Calculations on the recoil ejection of F from the surface of 2×1 reconstructed Si0.5Ge0.5(100) surface, each dimer atom bearing one H, with F substituted for H at a density of 6.5 per square nanometre (kick along the outward normal to the F atom, which has 1 F-Si bond to the surface and is outermost, 1.22 nm² cell at 0 K, one trajectory after a recoil of 4.745 eV, the departing fragment being the kicked atoms with any ligands that hung on them, less any that have broken away) with r2SCAN molecular dynamics (remark: may be off, as the trajectory didn't conserve energy well) yield a vertical rise of the escaping fragment at 8.13 fs of 0.53 Å, a vertical rise of the escaping fragment at 18.5 fs of 1.03 Å, a vertical rise of the escaping fragment at 51.68 fs of 1.54 Å and a vertical rise of the escaping fragment at 102.69 fs of 2.01 Å.